Simulation summary

With r²SCAN, we obtain for ordered In0.6Al0.4P in R-3m a formation energy of -0.2 eV per atom.
Calculations on CeTi2B2 in I4/mmm with MACE-MPA-0 (machine-learned potential) yield a formation energy of -0.3 eV per atom.
With MS-B86bl, we obtain for Cs2NaAgF6 in Fm-3m a formation energy of -2.0 eV per atom.
With PBEsol, we obtain for Al5N3PAs in R3m a formation energy of -0.7 eV per atom.
With MACE-MPA-0 (machine-learned potential), we obtain for HfCo2Ni2Al3 in P-4m2 a formation energy of -0.6 eV per atom.
Calculations on Ti8Ru3Cu5 in P4mm with mBEEF (remark: doubtful: it includes the strain energy of another functional's geometry) yield a formation energy of -0.2 eV per atom.
With PBEsol, we obtain for Cd3Hg3SSe5 in Cm a formation energy of -0.4 eV per atom.
Calculations on Fe2WMoS8 in Imm2 with OFR2 (remark: doubtful: it includes the strain energy of another functional's geometry) yield a formation energy of -0.7 eV per atom.
With PBEsol, we obtain for Sr2CaMgCu4P4 in C2/m a formation energy of -0.8 eV per atom.
With PBEsol, we obtain for InLaS2 in R-3m a formation energy of -0.7 eV per atom.
Calculations on TiRh3B in Pm-3m with r²SCAN yield a formation energy of -0.6 eV per atom.
Calculations on ordered Hg0.375Zn0.625S0.875Se0.125 in P3m1 with r²SCAN yield a formation energy of -0.6 eV per atom.
With PBEsol, we obtain for Dy6Al2O in Fm-3m a formation energy of -0.9 eV per atom.
With PBEsol, we obtain for Zr2CoAs2 in P6_3/mmc a formation energy of -1.0 eV per atom.
Calculations on C8H7SbTe2 in P2_1 with LDA (remark: doubtful: it includes the strain energy of another functional's geometry) yield a formation energy of 0.3 eV per atom.
Calculations on Al2TaC2 in C2/c with r2SCAN+D3(BJ)-ATM yield a formation energy of 0.0 eV per atom.
With TM, we obtain for LaIrGa2 in Cmcm (remark: doubtful: it includes the strain energy of another functional's geometry) a formation energy of -0.7 eV per atom.
Calculations on PbH4O2Br2 in C2/m with MACE-MPA-0 (machine-learned potential) (remark: doubtful: it relaxed to a cell whose proportions differ from the given one's by over 8%) yield a formation energy of -1.1 eV per atom.
Calculations on UPt4Sn in F-43m with PBEsol yield a formation energy of -0.5 eV per atom.
Calculations on Y2AgZn4Ga3 in P-4m2 with r²SCAN yield a formation energy of -0.5 eV per atom.
With r2SCAN+rVV10, we obtain for Pb6SSeTe4 in Cm a formation energy of -0.5 eV per atom.
With LDA, we obtain for InAl3BSb5 in R3m a formation energy of 0.1 eV per atom.
With MACE-MPA-0 (machine-learned potential), we obtain for Ba2CdSeO6 in Fm-3m a formation energy of -1.8 eV per atom.
With PBEsol, we obtain for ZrMo3V2N6 in P3m1 a formation energy of -1.0 eV per atom.
Calculations on CIn4Cl6O in R3m with rVV10 yield a formation energy of -0.9 eV per atom.
Calculations on La4PtSe3 in Cmmm with r²SCAN yield a formation energy of -2.0 eV per atom.
With HSE06, we obtain for Mg8Pt4Pd2ZnIn in P2/m a formation energy of -0.7 eV per atom.
Calculations on SrZrP2O8 in P-3m1 with WC (remark: doubtful: it includes the strain energy of another functional's geometry) yield a formation energy of -2.8 eV per atom.
Calculations on CaV2O6 in P-31m with PBEsol yield a formation energy of -2.6 eV per atom. Measurements on CaV2O6 (C2/m) find a formation enthalpy of -2329.3 kJ/mol (single crystal, 298 K).
Calculations on Sc3Ti3FeBiSb in P-62c with SevenNet-0 (machine-learned potential) yield a formation energy of -0.5 eV per atom.
With HSE06, we obtain for Sc5Sn4 in C2/m a formation energy of -0.7 eV per atom.
Calculations on Hf2Pd3Au4 in C2/m with PET-MAD-S 1.6 (machine-learned potential) yield a formation energy of -0.6 eV per atom.